DFT results

compound  symmetry  method  remark  formation energy referenced to the C2/c phases of SiWO5 and SiMoO5 [meV atom⁻¹]
Si2MoWO10  P-1, No. 2  DFT (PBEsol)  doubtful: the cell and its end members may not have kept one structure  0.441